First-principles data

r²SCAN+rVV10 predicts that KAcTe2 (Fd-3m) has a ρ_calc of 5.33 g/cm3, a ΔE vs. competing phases of -107 meV per atom and a cohesive energy (E_coh) of 4.19 eV/atom. r2SCAN predicts that a neutral vacant iron site (VFe) in CeFeGe2 (P-1) has a change in total cell magnetization due to one vacancy of 2.42 μB. r²SCAN+rVV10 predicts that CsBa20O20 (P1) has an E_form of -2.72 eV/atom. r2SCAN gives Ni12Zn4B (Im-3m) a volume per atom of 10.8 Å^3/atom. r²SCAN (on a learned potential's structures, which DFT didn't relax again where its forces were small, with any size correction from that potential's own relaxations) gives Y4Zr3O12 (P-1) an interstitial Cu migration barrier along the lowest-energy path of 0.52 eV. G0W0 from r²SCAN (with r²SCAN's spin-orbit coupling added) predicts that Mg3Sb2As2O6F6 (Fmm2) has a computed Eg^dir (G0W0+SOC) of 6.12 eV and a lowest direct bandgap relative to the fundamental bandgap (one-shot GW with spin-orbit interaction) of 0.00 eV. r2SCAN gives NaLa2Sc3 (P-3m1) (remark: the magnetic order is undecided) a maximum local magnetic moment of 0.59 μB, a μ0M of 0.02 T, a Fermi-level spin polarization magnitude of 31 % and a lowest energy among non-FM spin configurations, referenced to FM of 4 meV per magnetic atom. r2SCAN predicts that NaScSi2O6 (C2/c) has a ρ_calc of 3.21 g/cm3, a ΔE vs. competing phases of -32 meV per atom and a cohesive energy (E_coh) of 6.31 eV/atom. HSE06 gives Cs2TlInBr6 (P21/c) a computed VBM–CBM gap of 2.59 eV. r2SCAN predicts that CaRuSb (P4/nmm) has a net magnetization of 0.00 μB per atom. RPBE predicts that Ta3W (Immm) has a RPBE adsorption energy of O of -2.19 eV. r2SCAN gives a B2 ScPd(211) slab a specific surface energy of 1.45 J m-2. r2SCAN predicts that V3Re4N5 (P-6m2) has a ρ_calc of 13.42 g/cm3, a ΔE vs. competing phases of 26 meV per atom, a cohesive energy (E_coh) of 6.39 eV/atom and a density of states at the Fermi level of 0.26 per eV per atom. r2SCAN gives a Co2AlTe(100) slab (I4/mmm) (slab: large) a r²SCAN adsorption energy of F of -1.32 eV. r²SCAN+rVV10 gives Rb3Al2H3F6 (P6_3/m) a net magnetization of 0.00 μB per atom. r²SCAN+U predicts that Li2FeO2 (C2/m) has a maximum local magnetic moment of 3.37 μB, a μ0M of 0.00 T and a lowest energy among non-FM spin configurations, referenced to FM of -2 meV per magnetic atom. r2SCAN gives a NbMnCo3Si(02-21) slab (R3m) a specific surface energy of 2.54 J m-2. r2SCAN gives NaCa3Mn6O16 (Cm) an E_form of -2.34 eV/atom. r²SCAN+rVV10 predicts that a Ba2Ga2Se5(100) slab (Pbca) has a specific surface energy of 0.51 J m-2. r²SCAN+D4 predicts that HfS2 (Fd-3m) has a volume per atom of 22.9 Å^3/atom. DD-r²SCANH with spin-orbit coupling gives NaInSe2 (R-3m) a computed VBM–CBM gap of 2.22 eV. HSE06 gives Ga2HfSe4 (P3m1) an E_form of -1.06 eV/atom. r2SCAN gives wolframite-type ScTaO4 (P2/c) a volume per atom of 11.6 Å^3/atom. r²SCANh gives SrZn15SeS15 (Pc) a net magnetization of 0.00 μB per atom. r²SCAN+U gives W2Sb4O13 (P1) a computed VBM–CBM gap of 1.86 eV. r²SCAN+rVV10 predicts that GaSbO4 (Pnc2) has a bulk modulus B0 of 218 GPa. HSE06 predicts that AcIrO3 (Pnma) has a computed VBM–CBM gap of 2.36 eV. r2SCAN gives MgAl3B3O10 (P-1) a ρ_calc of 3.69 g/cm3, a ΔE vs. competing phases of 39 meV per atom and a cohesive energy (E_coh) of 6.45 eV/atom. r2SCAN gives NaYP2S6 (P-1) a volume per atom of 22.7 Å^3/atom. r2SCAN gives a dilute Cu impurity in HfTi2TaNbC4N (Imm2) a dilute heat of solution of Cu of 2.69 eV, a solution enthalpy ΔH_sol of Cu at the solid solubility limit of 2.69 eV, a V(cell with one Cu solute) − V(pristine cell) of 1.5 Å³ and a ΔH_sol(saturation) − ΔH_sol(elemental reference) of 0.00 eV. r2SCAN predicts that Gd3BiO6 (P-3m1) has a Wulff-averaged surface energy of 0.55 J m-2, a surface area fraction of the dominant form on the equilibrium crystal shape of 59 %, a flatness of the equilibrium crystal shape of 2.8, an elongation of the Wulff shape of 1 and a formation energy of a 5-nanometer particle of -2.975 eV/atom. DD-r²SCANH with spin-orbit coupling predicts that Pb3CdS4 (C2/m) has a computed VBM–CBM gap of 1.02 eV.